First-principles data

crystal; symmetry; case; functional; result
orthorhombic ordered TlGaSe0.5Te1.5; Fmm2; +0.75% uniaxial strain along [100]; GGA-PBEsol; "longest distance from Tl to its first shell of neighbours 3.511 Å; mean transverse strain -0.207 %"
monoclinic LiTl2Bi3Se6; C2/m; +1.5% biaxial strain in the (010) plane; GGA-PBE; "longest distance from Tl to its first shell of neighbours 3.310 Å; strain normal to the (010) plane -0.895 %"